Simulation summary

According to r2SCAN on r2SCAN+rVV10 geometries, an O atom (bonded to Mo) of intact adsorbed MoO2Cl2 on fluorinated monoclinic HfO<sub>2</sub>(-111) surface (18.3 F/nm²) (θ = 0.76 nm⁻²) (remark: the surface is metastable, as it has a lower form; a bond of the surface opens) has a Bader charge on O in the ground state of -0.67 e, a QTAIM charge of O in the presence of the core hole, including the hole's charge of -0.45 e and a screening electrons gained by the adsorbate with the core hole (Bader count, which overstates charge transfer) of 0.14. According to r2SCAN on r2SCAN+rVV10 geometries, a surface O atom (bonded to Si, and to La of the adsorbate; accepting an H bond from O; 0.3 Å below the adsorbate-free surface's top heavy atom; one of 2 alike) beside the adsorbed product of the step La-O-H* + Hf(NMe2)4 → La-O-Hf(NMe2)3* + HNMe2 (earlier: LaCp3 binds at O-H and loses Cp as CpH, then H2O replaces the grafted group's Cp with OH, releasing CpH (twice)) on α-cristobalite SiO2(101) with 4.9 single silanols per nm² (coverage 0.61 per nm²) (remark: the product may have lower forms) has a Bader charge on O in the ground state of -1.54 e, a QTAIM charge of O in the presence of the core hole, including the hole's charge of -0.87 e and a max–min spread in initial-state O 1s chemical shifts among like atoms of 0.10 eV. According to DFT-r2SCAN, interstitial Ni in alpha-Al2O3 (R-3c) (charge 0, atom: O with 1 Ni at 1.84 Å and 3 Al at 1.84 to 1.91 Å, 1.8 Å from the defect) has a ground-state Bader charge of O of -1.55 e and a defect-induced change in the Bader charge on oxygen of 0.13 e.